(110)-oriented silicon in which every top surface atom carries one F atom, etch step (*Si)(*SiF)SiF2 + F2(g) → (*Si)SiF3 + *SiF2 (F2 breaking the Si-Si chain bond; once the site has reacted with 1 F2), 1.25 nm² surface cell / HSE06-D3(BJ)//r2SCAN+rVV10 (remark: not checked against measurements; a ligand bridges two atoms, which the equation doesn't show; the molecule's second half may instead land elsewhere or escape) / E(product) − E(separated reactants): -6.92 eV
interstitial Co in amorphous Hf₂Si₂O₅N₂, charge 0 e, most stable site in each amorphous cell, cell-averaged / HSE06 on r2SCAN geometries (remark: not checked against measurements; a learned potential made the glass) / E_sol (ref. free Co atom): -1.66 eV
HfO₂, O knock-on, monoclinic P2_1/c baddeleyite structure with a < b < c and β = 99°, CN = 4 (Hf), 192-atom cell, 0 K, knock-on about 3° from the direction straight away from one bonded neighbour, 43° off aiming at a bonded neighbour, 129° to [001], line of flight 0.9 Å from the O atom 3.7 Å in front, one MD trajectory after a 35.7 eV recoil / RPBE on r2SCAN geometries (remark: not checked against measurements) / excess potential energy ΔE_pot over the pristine lattice at the trajectory's highest-energy snapshot: 25.78 eV
joint attack of HF and H₃O⁺ on SiF₃-OAl(OH)₂(H₂O) (a cluster representing aluminum silicate) that breaks the Si–O bond in water, reactants plus 3 explicit H2O, preformed etchant complex conc. 1 M, associative mechanism / LC-ωPBE-D3(BJ)/SMD//B3LYP-D4 (remark: this method missed its lab check; the metal has fewer neighbors than in many solids, so may react far more easily than its film; the metal may hold too few waters; forms with a further bridge, which can be much lower, were left out) / activation free energy at 25 °C (largest rise from the reactants or any earlier minimum): 51.4 kJ mol⁻¹ / log10 of the Eyring rate constant per bond (s⁻¹) at 25 °C and 1 M preassociated etchant: 3.8
the gas-phase protolysis IrCl(CO)3 + H2O2 → Ir(OOH)(CO)3 + HCl / ωB97X-D3(BJ) / entropy change of the reaction at 298 K and 1 bar: -7.0 J/(mol K) / vibrational zero-point term in Δ_rH: -10.5 kJ mol⁻¹
monoclinic ZrO2 (space group P21/c), Hf on Zr's site next to La on Zr's site, charge 0, spin 1/2, about C1 symmetry, nucleus: Zr with 7 O at 2.01 to 2.35 Å, 2.12 Å from the atom with the most spin / HSE (remark: a lower, rearranged state exists) / ⁹¹Zr quadrupole coupling constant C_Q: -43.9 MHz / asymmetry of the EFG tensor: 0.11 / spin density integrated over the atom's Voronoi cell: -0.015 electrons / s contribution to the site's PAW-sphere spin magnetisation: -0.002 electrons / d-orbital spin population in the atom's PAW sphere: -0.011 electrons
fluorinated anatase TiO2(101), with 5.2 terminal F and 5.2 bridging F per nm², surface F atom (bonded to Ti, and to Mo of the adsorbate; level with the adsorbate-free surface's top heavy atom) beside reacted MoO2Cl2 (turned into Cl2FMoO2 (with F from the slab, on F and Ti)), coverage 0.86 per nm² / HSE06 ΔSCF on r2SCAN+rVV10 geometries (remark: its lab check passed, but had no case like this; other products may be lower) / F 1s core-level binding energy (CLBE, from the surface's pre-adsorption vacuum level, aligned to one measured peak): 691.52 eV
amorphous Ga-Zn oxide (Ga:Zn = 1:5), Zn atom (bonded to 4 O; 3.68 Å from the defect) at an O vacancy holding one H (charge +1; as H on metal; the missing O was bonded to 1 Ga and 3 Zn; nearest metals Zn at 1.7 Å, Zn at 2.1 Å, Zn at 2.2 Å, Ga at 3.0 Å and Zn at 3.4 Å) / LAK on r2SCAN geometries (remark: such values missed their lab check; a learned potential made the glass; the sign means little, as η is near 1) / C_Q(⁶⁷Zn): -17.4 MHz
amorphous Ga-Zn mixed oxide with a molar Ga-to-Zn ratio of 1:2, Zn atom (neighbours O at 1.95, 1.95 and 2.05 Å; H at 1.75 Å; nearest metal Zn at 2.86 Å; 1.75 Å from the defect) at interstitial H (charge -1; as H on metal; nearest metals Zn at 1.7 Å, Zn at 1.8 Å, Zn at 1.9 Å, Zn at 2.6 Å and Zn at 3.3 Å) / HSE06 on r2SCAN geometries (remark: such values missed their lab check; a learned potential made the glass; usually not the lowest form at this charge) / C_Q(⁶⁷Zn): -22.3 MHz / asymmetry η_Q of the quadrupole coupling tensor: 0.10
pristine (110) facet of Cu, ordered monolayer of the thiol C10H5F17S (R-SH → RS* + ½ H2, R = 1H,1H,2H,2H-perfluorodecyl), Γ = 3.19 molecules nm⁻², 2/cell / rev-vdW-DF2 (remark: this kind of calculation missed its lab check; without the metal adatoms that real thiolates bind; such changes were mostly too negative; a thicker slab binds a little more weakly) / coating-induced work function change: 0.68 eV
2H-MoS₂, titanium–nitrogen defect pair (Ti_Mo–N_S), polytype 2H, measured unit-cell dimensions, charge q = -1 / r²SCAN (remark: such values missed their lab check, which had only other elements) / initial-state S 2p core-level binding-energy shift relative to the perfect crystal, averaged over 2 atoms 4.1 Å from the defect center: -0.43 eV / initial-state shift in Mo 3d core-electron binding energy (ΔCEBE) from its perfect-crystal value, for a single atom 4.1 Å from the defect center: -0.43 eV
cassiterite (SnO₂), nitrogen substituting for oxygen / r²SCAN (remark: this charge state isn't settled) / minimum N–O interatomic distance in charge state +5: 1.24 Å / off-center displacement of N (charge state +5): 1.17 Å
TiSi2 (space group Cmcm), Cl migration by the interstitial mechanism, on the way Cl takes a site of Si and pushes that atom out, at the highest saddle for diffusion within the (010) plane, Cl next to 4 Si and 1 Ti, host Si displaced off the lattice sites / r²SCAN (remark: rough, from a coarse k-mesh) / trace of the relaxation volume tensor: 29.3 Å³
Mo(110)-(2×1)-O (θ = 1/2, 3-fold hollow sites), surface Mo atom (bonded to O and 10 Mo, and to O of the adsorbate; 1.1 Å below the adsorbate-free surface's top heavy atom) beside reacted 2,2,6,6-tetramethyl-3,5-heptanedione (enol) (split into C11H19O2 (on Mo) and H (on O)), coverage 0.55 × 10¹⁴ cm⁻² / RPBE ΔSCF on r2SCAN+rVV10 geometries (remark: its lab check passed, but had no case like this; other products may be lower) / binding energy of the Mo 3d5/2 photoemission line (zero at the Fermi level, calibrated using one measured line): 228.08 eV / Mo 3d5/2 CLS relative to the substrate component: 0.18 eV
bare (101̄0) face of GaN, surface Ga atom (bonded to 4 N, and to Al of the adsorbate; 1.1 Å below the adsorbate-free surface's top heavy atom) beside reacted AlEt3 (split into C2H5Al (on Ga and N) and 2 × C2H5 (on Ga)), coverage 1.01 × 10¹⁴ cm⁻² / PBEsol ΔSCF on r2SCAN+rVV10 geometries (remark: its lab check passed, but had no case like this; other products may be lower) / Ga 2p3/2 CLS relative to the substrate component: 0.19 eV
β-Si3N4(0001) with 6.0 NH2 and 6.0 NH per nm², band of the Mo-N stretch of N bonded to Mo and Si (mixed with the Si-N stretch of N bonded to Mo and Si; twist of NH2 bonded to two Si; one mode per cell) at the reacting site after the step N-MoF5* + NH3 → N-MoF4(NH2)* + HF (earlier: MoF6 binds at N-H and loses F as HF; one surface proton had also moved), 1.5 nm² cell / rev-vdW-DF2 (remark: not checked against measurements; the product may have lower forms) / IR band intensity per simulation cell (electric field along the surface normal): 180 km/mol
amorphous In-Ga-Zn oxide (In:Ga:Zn = 2:1:2), O atom (bonded to 1 In, 1 Ga and 2 Zn; 2.48 Å from the defect) at an O vacancy holding one H (charge +1; as H on metal; the missing O was bonded to 1 Ga and 3 Zn; nearest metals Zn at 2.0 Å, Zn at 2.2 Å, Ga at 2.3 Å, Zn at 2.7 Å and Zn at 3.3 Å) / LAK on r2SCAN geometries (remark: such values missed their lab check; a learned potential made the glass) / ¹⁷O quadrupolar coupling constant C_Q: 3.15 MHz
interfacial N dangling bond backed by three Ga, with F added, in Si₃N₄ on the polar faces of GaN, 1.0 Å inside GaN from interface 2, Si₃N₄/GaN on the (0001̄) N face / HISS (remark: one site in one model; a lower structure may be missing; the passivant doesn't stay bonded at the defect; the defect moves or rebonds away from this site; its depth differs with its charge; the same calculation in HSE06 missed its lab check) / defect transition level (-1/-2) above E_V of GaN: 2.03 eV
gas-phase reaction CuH → Cu + H / a collision-limit estimate on CCSD(T)//PBE0-D3(BJ) (remark: not checked against measurements; the program warned about an electronic state) / common logarithm of an upper bound on the high-pressure-limit rate constant in s⁻¹ at 200 °C: -15.5 / common logarithm of an upper bound on the high-pressure-limit rate constant in s⁻¹ at 300 °C: -10.2 / common logarithm of an upper bound on the high-pressure-limit rate constant in s⁻¹ at 400 °C: -6.4
bare (110)-oriented GaSb substrate, etch step Br2(g) → 2 Br (each on 1 Ga) (Br2 breaking its Br-Br bond), 1.58 nm² surface cell / r2SCAN+rVV10 (remark: its k-points omit Γ, so the gap may be too wide) / highest occupied level of the slab relative to the vacuum level before reaction: -5.12 eV / E_LUMO (slab, before reaction, vs. vacuum): -3.79 eV
(101)-oriented alpha-cristobalite SiO₂ with 4.9 Q3 Si-OH surface sites per nm², band of the Si-O stretch of OH bonded to Si (mixed with the motion of the slab's own bonds; bend of OH bonded to Si; the 2nd highest in wavenumber of 3 such; 2 modes per cell) at the reacting site after the step O-H* + Si(nPr)(OMe)3 → O-Si(OMe)3* + C3H8, cell area 1.6 nm² / GGA-PBEsol (remark: such values missed their lab check in r2SCAN+rVV10; the product may have lower forms) / ω_harm (intensity-weighted mean): 950 cm^-1
Ge(100)-(2×1), with one OH and one H on each dimer, and every OH on the same side of the row, reaction O-H* + ZnEt2 → O-ZnEt* + C2H6 (first ligand exchange), 1.28 nm² cell / transition-state theory on r2SCAN+rVV10 (remark: this method missed its lab check on barriers) / log10 k_ads→TS (k in s⁻¹) at 100 °C: 3.9 / log10 k_ads→TS (k in s⁻¹) at 200 °C: 5.6 / log10 k_ads→TS (k in s⁻¹) at 300 °C: 6.8 / log10 k_ads→TS (k in s⁻¹) at 400 °C: 7.6
amorphous Ga-Zn mixed oxide with a molar Ga-to-Zn ratio of 1:1, Zn atom (neighbours O at 1.87, 1.93, 1.97 and 2.10 Å; nearest metal Zn at 2.85 Å; 2.47 Å from the defect) at an O vacancy (charge +2; the missing O was bonded to 2 Ga and 2 Zn; nearest metals Ga at 2.2 Å, Zn at 2.4 Å, Zn at 2.5 Å, Ga at 2.6 Å and Ga at 3.2 Å) / r²SCAN (remark: not checked against measurements; a learned potential made the glass; without the cell's charged background, about 0.2 eV higher per unit of positive charge; with the core hole its sign may differ) / initial-state Zn 1s core-level binding energy shift relative to the Zn average in the defect-free film: -0.01 eV / initial-state Zn 1s core-level binding energy shift relative to the same atom in the defect-free structure: 0.65 eV
amorphous MgSiO3, reaction Si-O + HBr → Si-Br + H-O of one molecule with one Si-O bond, at one 1.64 Å bond picked for a low transition state, with the attacked Si bonded to 4 O, and the leaving O to 2 Si and 1 Mg at angles of 124° and 130° to the bond / r2SCAN on r2SCAN+rVV10 geometries (remark: barely checked against measurements; a learned potential made the glass; other bonds change too; probably about 0.2 eV too low, to judge by coupled cluster on molecules; the search is unsure in glasses with a metal; includes the molecule's move from another atom, where it may react more easily) / energy barrier relative to the most stable pre-reaction complex at the bond: 0.99 eV
sinoite (Si₂N₂O), cobalt substituting for silicon, charge -2, spin 3/2, about C1 symmetry, nucleus: Si with 1 O at 1.56 Å and 3 N at 1.74 to 1.75 Å, 3.13 Å from the atom with the most spin / r2SCAN on HSE06 geometries (remark: the isotropic part lacks core polarization) / Si-29 contact hyperfine constant: -5.19 MHz / ²⁹Si dipolar hyperfine coupling T (A∥ = a_iso + 2T): -0.59 MHz
Al(CH3)Cp adsorbed on Al-terminated NiAl(100) / RPBE//rev-vdW-DF2 (remark: the same calculation in rev-vdW-DF2 missed its lab check; an adsorbate's ring lies on the surface, and has nearly left its metal) / E_f [reference phases: Al(s), CH₄(g), H₂(g)]: 6.15 eV
hydrogen interstitial defect in a-In-Ti-O, In/Ti = 5/1, averaged over sites / HSE (remark: a learned potential made the glass; probably too shallow; leaves out levels buried in the valence band, so may be too shallow) / ε_occ(H) − E_CBM, q = -1: -2.25 eV
decomposition of surface-bound Si₂H₆ to surface-bound SiH₃SiH₂ and H on Rh(111) with 11.9 coadsorbed F atoms per nm², surface cell area 1.01 nm² / harmonic transition-state theory on optB88-vdW//rev-vdW-DF2 (remark: the same calculation in rev-vdW-DF2 missed its lab check on clean surfaces' barriers; an adsorbed state may be short-lived; it may split as it lands; the saddle has no imaginary mode on a rigid slab; may be too fast, as any rise to the separated fragments isn't counted; a reactant or product has no intact minimum) / log10 of the rate constant of the forward reaction in s⁻¹ at 200 °C: 11.3 / log10 of the rate constant of the forward reaction in s⁻¹ at 300 °C: 11.5 / log10 of the rate constant of the forward reaction in s⁻¹ at 400 °C: 11.7
Ta₃B₄ (space group Immm) / HSE (remark: not checked against measurements) / resistivity–mean free path product for transport along a, constant-λ approximation: 8.91 ×10⁻¹⁶ Ω m² / ρλ along the b axis at constant λ: 11.3 ×10⁻¹⁶ Ω m² / resistivity–mean free path product for transport along c, constant-λ approximation: 13.0 ×10⁻¹⁶ Ω m² / product of bulk resistivity and electron mean free path, averaged over current directions, with constant mean free path: 10.8 ×10⁻¹⁶ Ω m²
BN (space group F-43m), Fe on B's site, net spin 4 μB at charge +1 and 5 μB at charge 0, in a metastable form at charge +1 / HSE (remark: a lower electronic state was found; such energies were too low in their lab check) / vertical emission energy for radiative electron capture at charge state +1: 4.88 eV / vertical optical transition energy for electron ionization at q = 0: 5.72 eV / vertical emission energy for radiative hole capture at charge state 0: 0.06 eV / vertical optical ionization energy, hole to the valence band, initial charge state +1: 0.91 eV
β-Ga2O3 (space group C2/m), Sr on Ga's site, on the Ga site with 6 O neighbours at a mean 2.00 Å, net spin 2 μB at charge +1 and 1 μB at charge 0, in a metastable form at charge 0 / HISS (remark: the same atoms are lower as another defect; from an extrapolated curve; such barriers missed their lab check, and real ones can be far lower) / classical barrier for electron capture at charge state +1 (configuration-coordinate diagram): 1.13 eV
the reaction Al(CH3)3I* + Cu* → Al(CH3)2I* + Cu(CH3)* on Al/Cu-terminated η2-CuAl(001) (axes b < c < a) / harmonic transition-state theory on r2SCAN+rVV10//rev-vdW-DF2 (remark: the same calculation in rev-vdW-DF2 missed its lab check on barriers; the barrier may be too low, as DFT didn't follow the whole path) / log10 of the forward rate constant in s⁻¹ at 200 °C, per site at unit coverages: 10.5 / log10 of the forward rate constant in s⁻¹ at 300 °C, per site at unit coverages: 11.0 / log10 of the forward rate constant in s⁻¹ at 400 °C, per site at unit coverages: 11.3 / lg(k_rev/s⁻¹) at 300 °C, site-normalised, unit coverages: 2.0